Calculated properties

| formula | space group | functional | theoretical band gap E_g [eV] |
|---|---|---|---|
| Eu2TeI2 | P-3m1 | HSE06 | 1.88 |
| TiVRhIn | F-43m | HSE06 | 0.64 |
| ThRhAs | P63mc | HSE06 | 0.00 |
| Ca2LaY | P4mm | r²SCAN | 0.00 |
| PuVO5 | C2/c | r²SCAN | 1.02 |
| Cs2BeTe2 | Ibam | HSE06 | 3.25 |
| K2AcPuS4 | P2/m | HSE06 | 2.41 |
| Na2Y3AgSe6 | C2/m | HSE06 | 2.58 |
| Tl6MnNbS8 | P-43m | HSE06 | 0.46 |
| Ti3PN | Cmcm | r²SCAN | 0.00 |
| Na3U2VS6 | C2/m | HSE06 | 1.06 |
| Cu3S2Cl2 | P2/m | HSE06 | 0.00 |
| RaMg2RuH8 | P42/mmc | HSE06 | 3.24 |
| MnVS4 | P2/m | HSE06 | 0.00 |
| Sr2Pd6Sn | C2/m | HSE06 | 0.00 |
| AgCrZrS4 | P2 | HSE06 | 1.73 |
| SrCo2GaN | Cmcm | HSE06 | 0.00 |
| AgInSiSe4 | I-4 | HSE06 | 2.36 |
| BaAg2GeSe2S2 | C2 | HSE06 | 1.33 |
| Pb6BiSb2I3 | C2/m | r2SCAN+rVV10 | 0.00 |
| C2H14Cl2CuN10O14 | P-1 | HSE06 | 4.24 |
| MnV3Sb2(PO4)6 | P1 | HSE06 | 1.69 |
| KAuPuS3 | Cmcm | HSE06 | 1.43 |
| C24H10N2Na2O18Zn4 | C2/m | HSE06 | 4.38 |